Calculated properties

Q: What does r2SCAN with the gap of HSE06, with independent particles give for Pb2ScSbO6 in Pa-3?
A: The film k at 193 nm is 1.39 and the refractive index n of the film at 193 nm is 2.76.

Q: What does r2SCAN, with independent particles give for MoReSi<sub>2</sub> in P2<sub>1</sub>?
A: The film k at 193 nm is 2.31, the refractive index n of the film at 193 nm is 2.94 and the thickness for OD 3 at 193 nm is 43 nm.

Task: estimate the r2SCAN with the gap of HSE06, with independent particles result for K14TlY10Sc5S30 in C2.
Answer: film k at 193 nm 1.13 and refractive index n of the film at 193 nm 2.21

Task: estimate the r2SCAN with the gap of HSE06, with independent particles result for AlLi<sub>3</sub>N<sub>4</sub>Y<sub>2</sub> in P-3m1.
Answer: film k at 193 nm 1.01 and refractive index n of the film at 193 nm 2.32

Q: What does r2SCAN, with independent particles give for N<sub>5</sub>TaY<sub>4</sub> in I4?
A: The film k at 193 nm is 1.24, the refractive index n of the film at 193 nm is 2.38 and the thickness for OD 3 at 193 nm is 84 nm.

Q: What does r2SCAN, with independent particles give for LaSSbTb in R3m?
A: The film k at 193 nm is 1.79 and the refractive index n of the film at 193 nm is 1.97.

Task: estimate the r2SCAN+rVV10 with the gap of HSE06, with independent particles result for CsGeS<sub>4</sub>Sb in P2<sub>1</sub>.
Answer: film k at 193 nm 1.54 and refractive index n of the film at 193 nm 2.20

Task: estimate the r2SCAN+U with the gap of HSE06, with independent particles result for Sc3VO6 in R-3.
Answer: film k at 193 nm 0.16 and refractive index n of the film at 193 nm 2.53